formula & space group & case & method & remark & result \\
\hline
SnTe (tin telluride) & Pnma, No. 62 & Snᵢ & a hydrogen-like model (on r2SCAN+rVV10's band mass) & a hydrogen-like estimate & depth of the defect donor level below the conduction band edge (DD-RSH-CAM functional) 0.00 eV; depth of the deepest CTL from the closest band edge (DD-RSH-CAM functional) 0.01 eV \\
TaHf₃O(111) surface & Pm-3m, No. 221 & - & r2SCAN & - & surface energy σ 2.1 J m⁻² \\
Cd₄Te₂SeS & I-4, No. 82 & - & r2SCAN+rVV10 & - & calculated minimum direct band gap 1.10 eV \\
GdRbO₂ & R-3m, No. 166 & - & r2SCAN & - & ΔEf -2.9 eV per atom \\
wurtzite-derived MoZn₃N₄ & - & - & G0W0 with the Bethe-Salpeter equation (from r2SCAN) & estimated for the indirect exciton, with the direct one at 3.26 eV & calculated Eg^opt (G0W0+BSE) 3.02 eV \\
Au(NO2)(NO3)4 & P21/c & (11-1) surface & r2SCAN+rVV10 & - & IP 8.2 eV \\
Ru2VGe & Fm-3m & (110) surface & r2SCAN+rVV10 & - & surface energy σ 2.3 J m⁻² \\
Os₂Zr(10-10) surface & P6₃/mmc, No. 194 & - & r2SCAN & - & surface energy σ 2.9 J m⁻² \\
Hf₂MgN & Cmcm, No. 63 & - & r2SCAN & - & compression modulus 117 GPa \\
CaTl₂Se₂ & R-3m, No. 166 & - & r2SCAN+rVV10 & - & net spin moment 0.0 Bohr magnetons per atom \\
MnCd₂O₄ & Pbam, No. 55 & - & r2SCAN+rVV10 & - & net spin moment 0.0 Bohr magnetons per atom \\
WC-type zirconium monotelluride(10-10) surface & - & - & r2SCAN & - & surface energy σ 1.3 J m⁻² \\